First-principles data

With DFT (PBEsol), we obtain for CdBe2HgTe4 in I-4 a Debye temperature (elastic) of 214.3 K.

Calculations on a thin film exposing the (001) face of NiAu2Zn2 (roughly 11 angstroms thick, using the ordered phase's crystallographic axes, outermost zinc atoms replaced by copper) with DFT (r2SCAN) yield a theoretical VBM–CBM gap of 0.00 eV.

With MS-PBEl, we obtain for a GaAl3As3Sb(11-20) slab in P3m1, No. 156 (10.2-Å-thick slab) a valence band maximum below the vacuum level of 5.10 eV.

With DFT (PBEsol), we obtain for a Zr2NiP2(10-10) slab in P63/mmc, No. 194 (6.5-Å-thick slab) (remark: doubtful) an electronic density of states near the Fermi level (within about 0.2 eV) of 0.457 states/eV per atom.